Simulation summary

Within transition-state theory on rev-vdW-DF2//r2SCAN+rVV10, the reaction La-O-H* + Zr(NMe2)4 → La-O-Zr(NMe2)3* + HNMe2 (next cycle's ligand exchange; following O-H* + LaCp3 → O-La(C5H5)2* + CpH and then O-La(C5H5)2* + H2O → O-La(C5H5)(OH)* + CpH and then O-La(C5H5)(OH)* + H2O → O-La(OH)2* + CpH; the grafted La is bonded to two O and two OH of the surface) on α-cristobalite SiO2(101) slab with 4.9 single Si–OH groups per square nanometer of surface (1.63 nm² cell) (remark: r2SCAN+rVV10 missed its lab check on barriers; a barrierless path may exist; a lower path may exist; other bonds change too; the starting surface has a lower form) is found to have a common logarithm of the rate coefficient in s⁻¹ for reaction from the adsorbed state at T = 100 °C of 1.9, a common logarithm of the rate coefficient in s⁻¹ for reaction from the adsorbed state at T = 200 °C of 4.1, a common logarithm of the rate coefficient in s⁻¹ for reaction from the adsorbed state at T = 300 °C of 5.5 and a common logarithm of the rate coefficient in s⁻¹ for reaction from the adsorbed state at T = 400 °C of 6.4.